{"formula": "α-cristobalite SiO2(101) with 4.9 single silanols per nm²", "case": "reaction O-Mn(iPr-amd)* + HCOOH → O-Mn(O2CH)* + HiPr-amd (co-reactant's ligand exchange; following O-H* + Mn(iPr-amd)2 → O-Mn(iPr-amd)* + HiPr-amd; the grafted Mn is bonded to one O and one OH of the surface; iPr-amd = N,N'-diisopropylacetamidinato), 1.63 nm² cell", "xc": "HSE06-D3(BJ)//r²SCAN+rVV10", "remark": "not checked against measurements", "adsorption energy of the reactant before it reacts (negative values mean binding) [eV]": -0.67, "reaction energy with both reactants and products at infinite separation [eV]": -0.03, "energy change from the separated reactants to the separated products, at the energetically preferred site found [eV]": -0.14, "product-complex energy relative to the separated reactants (products adsorbed, not yet desorbed) [eV]": -1.68, "energy cost of desorbing the gaseous product from the surface [eV]": 1.65}
{"formula": "otherwise Cl-covered Si(001)-2×1", "case": "reaction PH2C(CH3)3(g) → PH2* + C(CH3)3* (dissociative adsorption) at the two atoms of one dimer (bare Si and bare Si), 2.36 nm² cell", "xc": "r²SCAN+rVV10", "remark": "not checked against measurements", "adsorption energy of the reactant before it reacts (negative values mean binding) [eV]": -2.06, "energy of reaction, from isolated reactants to product [eV]": -2.49}